{"compound": "wurtzite GaP", "space_group": "P63mc", "system": "+1% biaxial strain in the (0001) plane", "method": "GFN1-xTB (tight binding)", "energy relative to the unstrained cell [meV/atom]": 2.141, "mean in-plane stress, positive in tension [GPa]": 1.492}